First-principles data

Q: What does r²SCAN with spin–orbit coupling give for CB electrons in Ba(H$_{2}$PO$_{2}$)$_{2}$ [Ccce]?
A: The thermopower at 600 K for a doping level of 1e+18 cm⁻³ is -555 μV/K, the thermopower at 600 K for a doping level of 1e+19 cm⁻³ is -358 μV/K, the thermopower at 600 K for a doping level of 1e+20 cm⁻³ is -174 μV/K and the thermopower at 600 K for a doping level of 1e+21 cm⁻³ is -65 μV/K.

Q: What does r²SCAN with spin–orbit coupling give for hole carriers in AgAs$_{2}$ [P2$_{1}$/c] (remark: The undoped crystal's own electrons and holes change the coefficient by 10 μV/K or more up to 10¹⁸ per cm³ at 600 K and up to 10¹⁹ at 900 K, and the second set's often at heavier doping and lower temperature too. Those values, of which some even have their sign reversed, hang on the gap, and on giving electrons and holes the same relaxation time. r2SCAN usually makes a gap too narrow. HSE06 gives these bands a gap of 0.95 eV)?
A: The thermopower at 600 K for a doping level of 1e+18 cm⁻³ is 498 μV/K, the thermopower at 600 K for a doping level of 1e+19 cm⁻³ is 409 μV/K, the thermopower at 600 K for a doping level of 1e+20 cm⁻³ is 240 μV/K and the thermopower at 600 K for a doping level of 1e+21 cm⁻³ is 99 μV/K.